First-principles data

GGA-PBEsol gives InAg₄Au [C2/m, monoclinic] a mean density of states in a window of roughly ±0.2 eV centred on EF of 0.301 states/eV per atom, a G_VRH of 28.71 GPa, an isotropic Young's modulus in the Voigt–Reuss–Hill (VRH) scheme of 79.65 GPa, a Poisson's ratio (Voigt–Reuss–Hill average) of 0.387, a longitudinal acoustic velocity (polycrystalline average) of 3.632 km s⁻¹ and a transverse acoustic velocity vT in polycrystalline form of 1.558 km s⁻¹.

r²SCAN predicts that a Ni₄Sc₅Mg(101) slab [P4/mmm, tetragonal] (t_film = 12.4 Å) has a mean density of states in a window of roughly ±0.2 eV centred on EF of 0.785 states/eV per atom.

DFT-LDA gives a CuNiLaCa(110) slab [Amm2, orthorhombic] (t_film = 4.3 Å) a mean density of states in a window of roughly ±0.2 eV centred on EF of 0.991 states/eV per atom.

GGA-PBEsol gives a Ca₄Sr₃Ba₂(001) slab [C2/m, monoclinic] (t_film = 8.6 Å) a mean density of states in a window of roughly ±0.2 eV centred on EF of 1.452 states/eV per atom.

GGA-PBEsol gives an AlScGe(100) slab [Cmcm, orthorhombic] (t_film = 3.9 Å) a mean density of states in a window of roughly ±0.2 eV centred on EF of 0.618 states/eV per atom.

r²SCAN predicts that a ZnIr₅W₄(101) slab [P4/mmm, tetragonal] (t_film = 11.0 Å) has a mean density of states in a window of roughly ±0.2 eV centred on EF of 0.694 states/eV per atom.

r²SCAN gives the (110) surface of Sr2CaAu [Pnma] (9.4 Å film) a mean density of states in a window of roughly ±0.2 eV centred on EF of 0.871 states/eV per atom.

SOGGA gives a Sn₂MgNa₆(010) slab [C2/m, monoclinic] (t_film = 10.9 Å) a mean density of states in a window of roughly ±0.2 eV centred on EF of 0.204 states/eV per atom.

HSE predicts that PdY₂As₂ [P6₃mc, hexagonal] has a mean density of states in a window of roughly ±0.2 eV centred on EF of 0.137 states/eV per atom.

GAM gives BaYBi [I4/mmm] a mean density of states in a window of roughly ±0.2 eV centred on EF of 1.471 states/eV per atom.

SOGGA gives CoSn4 [P4/nbm] a mean density of states in a window of roughly ±0.2 eV centred on EF of 0.437 states/eV per atom.

HSE12 gives a PdTa₂(001) slab [Fmmm, orthorhombic] (t_film = 12.8 Å) a mean density of states in a window of roughly ±0.2 eV centred on EF of 0.734 states/eV per atom.

GGA-PBEsol predicts that a ZnCoRhTi(110) slab [F-43m, cubic] (t_film = 4.2 Å) has a mean density of states in a window of roughly ±0.2 eV centred on EF of 0.676 states/eV per atom.

r2SCAN+rVV10 predicts that a heazlewoodite-type Ni₃Se₂(10-10) slab (t_film = 5.1 Å) has a mean density of states in a window of roughly ±0.2 eV centred on EF of 0.849 states/eV per atom.

HSE gives Pd₇Rh₂ [P-31m, trigonal] a mean density of states in a window of roughly ±0.2 eV centred on EF of 1.250 states/eV per atom.

GGA-PBEsol gives the (010) surface of ZrGa2 [Cmmm] (6.4 Å film) a mean density of states in a window of roughly ±0.2 eV centred on EF of 0.361 states/eV per atom.

DFT-LDA predicts that the (010) surface of TiMo3 [Cmmm] (11.2 Å film) has a mean density of states in a window of roughly ±0.2 eV centred on EF of 1.069 states/eV per atom.

HSE predicts that a GaRh₂CaGe(100) slab [I4mm, tetragonal] (t_film = 8.3 Å) has a mean density of states in a window of roughly ±0.2 eV centred on EF of 0.396 states/eV per atom.

r²SCAN gives Ni₂CoTi₂Si₄ [P3m1, trigonal] a mean density of states in a window of roughly ±0.2 eV centred on EF of 0.282 states/eV per atom.

r²SCAN gives the (110) surface of MnFeNi2 [Pmmm] (8.1 Å film) (remark: not the ground state) a mean density of states in a window of roughly ±0.2 eV centred on EF of 0.636 states/eV per atom, a spin polarization ratio near the Fermi energy of -55.22 % and a maximum atom-resolved spin moment of 3.840 μB.

HSE predicts that NiSrSiN [P4/nmm, tetragonal] has a mean density of states in a window of roughly ±0.2 eV centred on EF of 0.266 states/eV per atom.

AM05 gives InLaMg₂Si [I4mm, tetragonal] a mean density of states in a window of roughly ±0.2 eV centred on EF of 0.549 states/eV per atom.

GGA-PBEsol gives a GaIrY(001) slab [Pnma, orthorhombic] (t_film = 7.7 Å) a mean density of states in a window of roughly ±0.2 eV centred on EF of 0.821 states/eV per atom.

HSE12s gives a PdNb₃(010) slab [Cmmm, orthorhombic] (t_film = 8.7 Å) a mean density of states in a window of roughly ±0.2 eV centred on EF of 0.873 states/eV per atom.